Computed values

We ran HSE06 on the point defect Os_Ga in zinc-blende gallium monoarsenide (charge 0, spin 1/2, about C3v symmetry, nucleus: As with 1 Os at 2.40 Å and 3 Ga at 2.46 Å, 2.4 Å from the atom with the most spin) (remark: sensitive to the k-mesh; the isotropic part lacks core polarization; in a test radical the isotropic part was over 25% off the all-electron value) and found that its principal ⁷⁵As hyperfine value (smallest in size) is 109 MHz, its principal ⁷⁵As hyperfine value (middle in size) is 109 MHz and its principal ⁷⁵As hyperfine value (largest in size) is 168 MHz.